Computed values

Crystal  Space group  Case  Method  Remark  Result
HfTi4MoN6  C2/m  (100) surface, 9.1 Å film  r2SCAN  -  near-Fermi-level density of states (DOS, window half-width ≈ 0.2 eV) 0.349 states/eV per atom
V-Pt compound VPt  P4/mmm  (101) face, slab thickness = 6.6 Å  HSE06  -  near-Fermi-level density of states (DOS, window half-width ≈ 0.2 eV) 0.786 states/eV per atom
Ni4S (nickel sulfide)  P-421c  (001) face, slab thickness = 5.0 Å  r2SCAN  -  near-Fermi-level density of states (DOS, window half-width ≈ 0.2 eV) 1.249 states/eV per atom
Ba2Mn3As2O2  I4/mmm  (100) face, slab thickness = 3.9 Å  PBEsol  not the ground state  near-Fermi-level density of states (DOS, window half-width ≈ 0.2 eV) 0.557 states/eV per atom; DOS spin polarization near EF -42.38 %; max. atomic spin moment ms 3.692 μ_B
La-Ga compound LaGa6  P4/nbm  (101) face, slab thickness = 7.1 Å  PBEsol  -  near-Fermi-level density of states (DOS, window half-width ≈ 0.2 eV) 0.454 states/eV per atom
HoCo2Si2 (holmium cobalt silicide)  I4/mmm  (100) face, slab thickness = 3.8 Å  PBEsol  -  near-Fermi-level density of states (DOS, window half-width ≈ 0.2 eV) 1.623 states/eV per atom; DOS spin polarization near EF -48.82 %; max. atomic spin moment ms 3.567 μ_B
CaIrB (calcium iridium boride)  C2/m  (100) face, slab thickness = 10.4 Å  r2SCAN  -  near-Fermi-level density of states (DOS, window half-width ≈ 0.2 eV) 0.302 states/eV per atom
Sc-Hf-Cu compound ScHfCu  P4/nmm  -  PBEsol  -  near-Fermi-level density of states (DOS, window half-width ≈ 0.2 eV) 1.247 states/eV per atom
Sr-Ag-In compound Sr2Ag2In  C2/c  -  r2SCAN  -  near-Fermi-level density of states (DOS, window half-width ≈ 0.2 eV) 0.598 states/eV per atom
RaTe (radium telluride)  -  (110) thin film, approximately 13 Å thick, with Cd on the outermost Ra sites  PBEsol  -  near-Fermi-level density of states (DOS, window half-width ≈ 0.2 eV) 0.649 states/eV per atom
ordered W0.5Mo0.5  -  (111) thin film, ~7 Å thick  r2SCAN  -  near-Fermi-level density of states (DOS, window half-width ≈ 0.2 eV) 0.802 states/eV per atom
CaCoSb2 (calcium cobalt antimonide)  -  (101) thin film, ca. 8 Å thick, in the ordered crystal's own setting, outermost Sb sites occupied by Sn  r²SCAN-L  -  near-Fermi-level density of states (DOS, window half-width ≈ 0.2 eV) 0.542 states/eV per atom
Zr-Pd-In compound ZrPdIn2  P4/mmm  (110) face, slab thickness = 6.8 Å  r²SCAN+D3(BJ)  doubtful  near-Fermi-level density of states (DOS, window half-width ≈ 0.2 eV) 0.697 states/eV per atom
Ca2Au3Al4Si2 (calcium gold aluminum silicide)  Cmmm  (110) face, slab thickness = 12.2 Å  vdW-DF-cx  doubtful  near-Fermi-level density of states (DOS, window half-width ≈ 0.2 eV) 0.381 states/eV per atom
Nb2VWC3  R3m  (11-20) surface, 7.7 Å film  r²SCAN+SOC  -  near-Fermi-level density of states (DOS, window half-width ≈ 0.2 eV) 0.475 states/eV per atom
In2AlSb3 (indium aluminum antimonide)  Pmmn  (001) face, slab thickness = 10.5 Å  PBEsol  -  near-Fermi-level density of states (DOS, window half-width ≈ 0.2 eV) 0.375 states/eV per atom